Computed values

Calculations on a Si atom (in SiH3; bonded to 3 H, and to Si of the surface) of the adsorbed product of the step Si-H* + SiH3(NiPr2) → Si-SiH3* + HNiPr2 on hydrogen-passivated Si(110) surface with one H per outermost Si atom (coverage 0.80 per nm²) with r2SCAN on r2SCAN+rVV10 geometries (remark: the product may have lower forms) yield a Bader effective charge of silicon in the ground state of 1.93 e, a final-state Bader charge of Si, including the core-hole charge of 0.83 e and an increase in the adsorbate's Bader electron population with the core hole (an overestimate of the charge transfer) of 0.85.